Ru(0001)-(2×2)-O (0.25 ML, hcp sites), reaction SiMe3(NMe2) → C5H14NSi* + H* (by C-H scission, on the surface's metal atoms; SiMe3(NMe2) = (dimethylamino)trimethylsilane), 10 Pa gas pressure, 1.01 nm² cell
functional: transition-state theory on r2SCAN+rVV10
remark: this method missed its lab check on sticking probabilities
Arrhenius activation energy of the reaction from the adsorbed state (250 °C): 0.41 eV
log10 of the prefactor of the reaction from the adsorbed state in s⁻¹ (250 °C): 13.9
log10 of the rate constant of the reaction from the adsorbed state in s⁻¹ (250 °C): 10.0
log10 of the reverse rate constant in s⁻¹ (250 °C): 12.1
log10 of the reaction probability per collision (250 °C): 0.0

gaseous Se(SiH3), name: (silyl)selenium
functional: ωB97M-V without VV10//ωB97X-D3(BJ)
dipole moment: 0.83 D

a free-standing (110) film of 5 cation layers cut from polar orthorhombic (Pmn21) HfO2, indexed on a 3.4 × 5.1 × 3.8 Å cell, with 2 H2O taken up on each face per 47 Å² cell
functional: r2SCAN on r2SCAN+rVV10 geometries
remark: not checked against measurements
energy relative to the bulk monoclinic (P21/c) phase and free H2O at 0 K: 239.2 meV per cation
energy of the crystal that it was cut from relative to the bulk monoclinic (P21/c) phase: 125.0 meV per cation

reaction Ti(NH2)F2* + H* → Ti(NH2)F* + HF* on the N/Ti-terminated TiN(100) surface
functional: rev-vdW-DF2
remark: this method missed its lab check; freeing the products takes more than this barrier; a reactant or product has no intact minimum
activation barrier from the separately adsorbed reactants: 1.59 eV

elementary step 1,3-cyclohexadiene* → cyclo[CH2CHCHCHCHCH]* + H* over Ir(211), chd: 1,3-cyclohexadiene
functional: rev-vdW-DF2
remark: not checked against measurements
reaction energy (each species adsorbed separately): -0.51 eV

ZrO2:Dy (6.25 cat%) in the monoclinic P21/c phase with compensating V_O on 1.56% of sites, zero pressure, one Zr30Dy2O63 SQS
functional: r2SCAN+rVV10
mean Born effective charge of Dy: 3.94 e
mean Born effective charge of Zr: 5.27 e
mean Born effective charge of O: -2.63 e

amorphous gallium zinc oxide with an atomic Ga:Zn ratio of 5:1, O atom (bonded to 3 Ga; 3.17 Å from the defect) at an O vacancy holding one H (charge -1; as H on metal; the missing O was bonded to 2 Ga and 2 Zn; nearest metals Ga at 1.4 Å, Ga at 1.7 Å, Ga at 2.1 Å, Ga at 3.0 Å and Ga at 3.6 Å)
functional: HSE06 on r2SCAN geometries
remark: such values missed their lab check; a learned potential made the glass; metals trap two of the electrons, and in HSE06 such forms are almost never as stable as charge +1
quadrupole coupling C_Q of ¹⁷O: 5.78 MHz

reaction H2* → 2 H* on Si-terminated tetragonal MoSi2(112) precovered with 16.9 Si per nm², surface cell area 1.24 nm²
functional: harmonic transition-state theory on r2SCAN+rVV10//rev-vdW-DF2
remark: the same calculation in rev-vdW-DF2 missed its lab check on clean surfaces' barriers; the layer has a lower arrangement that the search missed; the surface itself rearranges; counts from the reactant's rearranged layer
log10 of the reaction probability per collision from the gas (300 °C): -7.6

amorphous AlOF (a-AlOF), reaction Al(NMe2)* + F* + Ga(NMe2)3(g) → Al(NMe2)2* + GaF(NMe2)2(g) at a top Al atom (originally bonded to 4 F and 2 O), restructured surface, 1.39 nm² supercell
functional: r2SCAN+rVV10
remark: not checked against measurements; one site of one small amorphous model
reaction energy of the ligand's uptake: 0.20 eV

C on O's site in a stack of amorphous Al2O3 between TiN(001) electrodes with 5.2 more O per nm², 2.0 Å from the electrode's outer plane at interface 1, at a site bonded to 2 Al + 1 Ti, 8.6×10¹³ per cm²
functional: PBEsol
remark: one site in one model
number of Bader electrons that the electrode gains from the defect: -0.21
Bader charge of the C atom: -1.64 e

Sb substituting for Si at the (103)[010] symmetric tilt grain boundary in C11b WSi2, one solute atom per 1.00 nm²
functional: RPBE
remark: not checked against measurements
Rice-Wang change in the work of separation per solute atom (negative if embrittling) (solute left where the cleavage finds it): -2.14 eV

vacuum-separated ZrO2 (011) slab containing 8 cation planes and constructed from the non-centrosymmetric orthorhombic structure (space group Pca2_1), c as the polar axis, uptake of 1 NH3 per surface in a 38 Å² cell
functional: r2SCAN+rVV10
remark: not checked against measurements; includes the effect of the field from its faces' net charge; it may have no barrier to the lower form; only metastable
excess stress per face along the cell's 5.27 Å edge (positive if tensile): -1.07 N/m
excess stress per face perpendicular to the cell's 5.27 Å edge (positive if tensile): 0.39 N/m
magnitude of the shear excess stress per face along the cell's 5.27 Å edge: 0.10 N/m

CSi [P6_3mc], substitutional Bi on the Si site at the (3,1) single Shockley stacking fault on the (0001) plane, polytype 4H, Zhdanov indices listed towards the silicon face, defect charge +1, with respect to its bulk h site on whichever side of the polar fault is lower in energy
functional: HSE06 on r2SCAN geometries (VASP)
remark: not checked against measurements; uncertain by about 0.005 eV from the potential step across the fault
site energy (0.9 Å from the fault's middle towards the anion face, in cubic stacking): 0.076 eV
site energy (1.6 Å from the fault's middle towards the cation face, in hexagonal stacking): 0.081 eV
site energy (4.1 Å from the fault's middle towards the cation face, in hexagonal stacking): 0.077 eV

amorphous mixed oxide of indium, gallium and zinc in the atomic proportions 4:2:3, Zn atom (bonded to 3 O; to 4 O without the defect; 3.77 Å from the defect) at an O vacancy holding one H (charge -1; as H on metal; the missing O was bonded to 1 In, 1 Ga and 1 Zn; nearest metals Zn at 1.8 Å, In at 1.8 Å, In at 2.8 Å, In at 2.9 Å and Ga at 3.1 Å)
functional: r²SCAN
remark: not checked against measurements; a learned potential made the glass; metals trap two of the electrons, and in HSE06 such forms are almost never as stable as charge +1; without the cell's charged background, about 0.2 eV higher per unit of positive charge; with the core hole its sign may differ
initial-state Zn 1s binding-energy shift (relative to its element's mean in the defect-free film): 0.71 eV
initial-state Zn 1s binding-energy shift (relative to the same atom without the defect): 0.36 eV

peroxide defect formed by hole self-trapping (charge state +2) in amorphous In-Ga-Zn-O (In:Ga:Zn = 1:3:6), charge +2, as a peroxide ion, with O bonded to Zn at 1.99 Å, Zn at 2.12 Å, Zn at 2.18 Å, and O bonded to In at 2.10 Å, Zn at 2.13 Å, Zn at 2.48 Å
functional: r²SCAN
remark: a learned potential made the glass; the holes would rather be in the valence band
O-O bond length: 1.493 Å
highest harmonic wavenumber of the defect's atoms, with the host held: 832 cm-1
mean Bader charge of that O: -0.70 e

an isolated pair of neutral Mg atoms, lowest electronic state found, relative to the separate atoms
functional: scalar-relativistic PBE0
remark: not checked against measurements
interaction energy (2.4 Å apart): 1.025 eV
interaction energy (2.6 Å apart): 0.496 eV
interaction energy (2.8 Å apart): 0.189 eV
interaction energy (3 Å apart): 0.020 eV
interaction energy (3.25 Å apart): -0.078 eV